1. elementary step cyclo[CH(O)CHCHCHCH]* → cyclo[CCHCH(O)CHCH]* + H* on the W(110) surface: RPBE//rev-vdW-DF2 (remark: not checked against measurements) reaction energy relative to isolated adsorbed species, without coadsorbate interactions -0.17 eV
2. N adatom on clean Mo(110), coverage of 0.89 × 10¹⁴ cm⁻²: rev-vdW-DF2 shortest N(adsorbate)-Mo(surface) bond length 1.96 Å
3. 2nd TS for Si-N cleavage with OH⁻(aq) as the etching species and the Si(OH)3-NHSi(CH3)3 cluster standing in for SiCN, 3 further explicit waters, etchant at 1 mol/L, associative path; at this point: H transfer: ωB97M-V/SMD//B3LYP-D4 Wiberg bond index (WBI) for the Si-N bond to the departing group 0.53, charge of the central Si in Knizia's intrinsic atomic orbital scheme 1.82 e, leaving N atom charge (IAO) -1.05 e
4. gas-phase reaction Al(CH3CH(CH3)O)(CH3)2 + SiCl(OSiH3)3 → Al(CH3)2Cl + Si(OSiH3)3(OCH(CH3)2), second reactant: a molecular model of a chloride; surface modeled: silica: PW6B95-D3(BJ)//ωB97X-D3(BJ) (remark: not checked against measurements) 298 K activation enthalpy for the singlet channel measured from the separated-reactant asymptote -39.9 kJ/mol
5. amorphous gallium zinc oxide with an atomic Ga:Zn ratio of 2:1, Zn atom (neighbours O at 2.07, 2.07, 2.09, 2.11 and 2.22 Å; nearest metal Zn at 2.95 Å; 4.59 Å from the defect) at an O vacancy (charge +1; the missing O was bonded to 3 Ga; nearest metals Ga at 1.9 Å, Ga at 2.1 Å, Ga at 2.4 Å, Ga at 2.8 Å and Zn at 3.1 Å): LAK on r²SCAN geometries (remark: a learned potential made the glass; this form is never the stable one in HSE06) spin-up minus spin-down s-electron count in the atomic PAW sphere 0.003 electrons, l = 1 projected spin population in the atom's PAW augmentation sphere 0.002 electrons, d-orbital spin population in the atom's PAW sphere 0.001 electrons
6. wurtzite OZn (P63mc), C dopant on a Zn site (C_Zn), Δμi = 0 for all elements, relative to the elemental phases: HSE (remark: not checked against measurements) formation energy (EF = Eg/2) 2.02 eV, lowest-formation-energy charge state at midgap 2 e, formation energy at the VBM for charge state +2 -0.53 eV
7. the gas-phase reaction MoO2Cl2(OH2) → MoO2Cl2 + H2O: a collision-limit estimate on CCSD(T)//PBE0-D3(BJ) (remark: not checked against measurements; at the collision or kT/h limit) log10 of an upper bound on the high-pressure rate constant in s⁻¹ at 200 °C 13.0
8. a free-standing (111) film of 3 cation layers cut from non-polar orthorhombic (Pbcn) HfO2, indexed on a 4.9 × 5.7 × 5.2 Å cell, bare: LDA on r²SCAN+rVV10 geometries (remark: not checked against measurements) energy of the parent bulk crystal relative to the bulk monoclinic (P21/c) phase 184.9 meV per cation